Simulation summary

PBEsol+DMFT predicts that Fe2Co4Si3Ge in Pmm2, #25 has a maximum long-time d-shell magnetic moment in the paramagnetic phase of 1.758 μB and a maximum instantaneous local moment of a d shell of 2.260 μB.
PBEsol+DMFT gives fluorine-site oxygen in MnTiF6 in Fm-3m, #225 (1 out of 24) a maximum long-time d-shell magnetic moment in the paramagnetic phase of 4.900 μB and a maximum instantaneous local moment of a d shell of 4.910 μB.
PBEsol+DMFT gives aluminum-site cadmium in L21 TiCu2Al (1 out of 8) a maximum long-time d-shell magnetic moment in the paramagnetic phase of 0.155 μB and a maximum instantaneous local moment of a d shell of 1.676 μB.
PBEsol+DMFT gives the (110) RhNiCu4 surface in P4/mmm, #123 (3.6 Å slab) a maximum long-time d-shell magnetic moment in the paramagnetic phase of 0.497 μB, a maximum instantaneous local moment of a d shell of 1.236 μB and a ratio of the quasiparticle effective mass to the band mass of 1.672.
PBEsol+DMFT gives LiNi2Si in Fm-3m, #225 a maximum long-time d-shell magnetic moment in the paramagnetic phase of 0.078 μB, a maximum instantaneous local moment of a d shell of 0.955 μB and a ratio of the quasiparticle effective mass to the band mass of 1.275.
PBEsol+DMFT gives Co2NiB in C2, #5 a maximum long-time d-shell magnetic moment in the paramagnetic phase of 0.675 μB and a maximum instantaneous local moment of a d shell of 1.556 μB.
PBEsol+DMFT gives FePt5 in P4/mmm, #123 a maximum long-time d-shell magnetic moment in the paramagnetic phase of 2.606 μB and a maximum instantaneous local moment of a d shell of 2.826 μB.
PBEsol+DMFT gives the (110) Ti3RhZn2 surface in P4mm, #99 (4.4 Å slab) a maximum long-time d-shell magnetic moment in the paramagnetic phase of 0.494 μB, a maximum instantaneous local moment of a d shell of 1.777 μB and a ratio of the quasiparticle effective mass to the band mass of 1.331.
PBEsol+DMFT predicts that the (110) K2MnH6 surface in Fm-3m, #225 (5.7 Å slab) has a maximum long-time d-shell magnetic moment in the paramagnetic phase of 3.271 μB and a maximum instantaneous local moment of a d shell of 3.431 μB.
PBEsol+DMFT predicts that cobalt-site aluminum in ε-Co3N (1 out of 18) has a maximum long-time d-shell magnetic moment in the paramagnetic phase of 0.674 μB and a maximum instantaneous local moment of a d shell of 1.589 μB.
PBEsol+DMFT predicts that the (100) surface of Ir2Co in C2/m (4.7 Å film) has a maximum long-time d-shell magnetic moment in the paramagnetic phase of 0.725 μB, a maximum instantaneous local moment of a d shell of 1.634 μB and a ratio of the quasiparticle effective mass to the band mass of 1.557.
PBEsol+DMFT gives a neutral Mg vacancy (site 2 of 2) in Mg4Ta3MnN8 in R-3m (32-atom cell) a maximum long-time d-shell magnetic moment in the paramagnetic phase of 4.516 μB and a maximum instantaneous local moment of a d shell of 4.573 μB.